Simulation summary

When Sc₅Ru₂ in C2/c is calculated with r2SCAN meta-GGA, the reflectivity at 450 nm is 54 %, the reflectivity at 550 nm is 53 %, the reflectivity at 633 nm is 51 % and the reflectivity at 650 nm is 51 %. We ran r2SCAN meta-GGA on Sr2Pd2Cu in Immm and found that its reflectivity at 450 nm is 43 %, its reflectivity at 550 nm is 44 %, its reflectivity at 633 nm is 48 % and its reflectivity at 650 nm is 48 %. When Ca₂InBiN in P4/mmm is calculated with r2SCAN meta-GGA, the reflectivity at 450 nm is 56 %, the reflectivity at 550 nm is 51 %, the reflectivity at 633 nm is 51 % and the reflectivity at 650 nm is 50 %. When CaRhPN in P4/nmm is calculated with r2SCAN meta-GGA, the reflectivity at 450 nm is 27 %, the reflectivity at 550 nm is 25 %, the reflectivity at 633 nm is 20 % and the reflectivity at 650 nm is 21 %. We ran r2SCAN meta-GGA on CsMg₄Pb₂ in R3̄m and found that its reflectivity at 450 nm is 62 %, its reflectivity at 550 nm is 58 %, its reflectivity at 633 nm is 54 % and its reflectivity at 650 nm is 54 %. When Ta₂FeCo in Amm2 is calculated with r2SCAN meta-GGA, the reflectivity at 450 nm is 54 %, the reflectivity at 550 nm is 56 %, the reflectivity at 633 nm is 57 % and the reflectivity at 650 nm is 57 %. We ran r2SCAN meta-GGA on La₂RhPdAu in P2₁/m and found that its reflectivity at 450 nm is 47 %, its reflectivity at 550 nm is 49 %, its reflectivity at 633 nm is 49 % and its reflectivity at 650 nm is 49 %. When Ca2Ir4PtB4 in Fmmm is calculated with r2SCAN meta-GGA, the reflectivity at 450 nm is 44 %, the reflectivity at 550 nm is 51 %, the reflectivity at 633 nm is 57 % and the reflectivity at 650 nm is 58 %.